otherwise bare Si(001)-2×1, band of the Si-H stretch of SiH bonded to three Si (one mode per cell) at the reacting site before the step Cl* + H* → HCl(g) (at the two atoms of one dimer (Si-Cl and Si-H)), cell area 2.4 nm² by PBEsol (remark: not checked against measurements; rough, from few k-points) → infrared intensity (per cell, summed over both in-plane directions) 18 km/mol
low-cristobalite SiO2(101) (single-silanol coverage: 4.9 nm⁻²), band of the Si-O stretch of O bonded to Hf and Si (mixed with the Hf-O stretch of O bonded to Hf and Si; one mode per cell) at the reacting site before the step Hf-O-H* + SiCl4 → Hf-O-SiCl3* + HCl (earlier: HfCl4 binds at O-H and loses Cl as HCl, then H2O replaces the grafted group's Cl with OH, releasing HCl (three times)), cell area 1.6 nm² by PBEsol (remark: not checked against measurements; rough, from few k-points) → infrared intensity (per cell, summed over both in-plane directions) 33 km/mol
β-Si3N4(0001) with 6.0 NH2/nm² and 6.0 NH/nm², band of the torsion of NH2 bonded to N (mixed with the skeletal bend at Mo bonded to four F and two N; one mode per cell) at the reacting site after the step N-MoF5* + N2H4 → N-MoF4(NHNH2)* + HF (earlier: MoF6 binds at N-H and loses F as HF; one surface proton had also moved), cell area 1.5 nm² by r2SCAN+rVV10 (remark: not checked against measurements; the product may have lower forms; less sure, as it couples to atoms that were held) → infrared intensity (per cell, field normal to the surface) 0.7 km/mol